formula; space group; functional; result
V2Ru; P-3m1; r2SCAN meta-GGA; "lattice parameter along the a axis 4.130 angstrom; lattice parameter c 2.688 angstrom; density 8.487 g/cm³; average nearest-neighbour interatomic distance 2.544 angstrom; minimum distance between any two atoms 2.542 angstrom"
SrAu11Cu; P-1; r2SCAN meta-GGA; "lattice parameter along the a axis 5.590 angstrom; unit-cell parameter b 7.093 angstrom; lattice parameter c 7.231 angstrom"